| formula | space group | theory | result |
|---|---|---|---|
| BaYGaS<sub>4</sub> | P2<sub>1</sub>/m | r2SCAN+rVV10 | 3p-projected electron count per S site in the occupied bands 4.9; VBM-referenced center of mass of the occupied S 3p partial DOS -2.16 eV |
| CaScZn<sub>2</sub> | P4/mmm | r²SCAN | 3d-projected electron count per Sc site in the occupied bands 2.2; mean energy of the filled scandium 3d states measured from the Fermi level -1.29 eV; 3d-projected electron count per Zn site in the occupied bands 10; mean energy of the filled zinc 3d states measured from the Fermi level -7.22 eV |
| Y2MgIn2 | P4/mbm | r²SCAN | 4d-projected electron count per Y site in the occupied bands 2.1; mean energy of the filled yttrium 4d states measured from the Fermi level -1.43 eV; 5s-projected electron count per In site in the occupied bands 1.2; mean energy of the filled indium 5s states measured from the Fermi level -5.69 eV; 5p-projected electron count per In site in the occupied bands 2.7; mean energy of the filled indium 5p states measured from the Fermi level -1.84 eV |
| HfNb<sub>4</sub>Mo<sub>5</sub> | P4/mmm | r²SCAN | 5d-projected electron count per Hf site in the occupied bands 3.0; mean energy of the filled hafnium 5d states measured from the Fermi level -1.72 eV; 4d-projected electron count per Nb site in the occupied bands 4.2; mean energy of the filled niobium 4d states measured from the Fermi level -2.06 eV; 4d-projected electron count per Mo site in the occupied bands 5.3; mean energy of the filled molybdenum 4d states measured from the Fermi level -1.88 eV |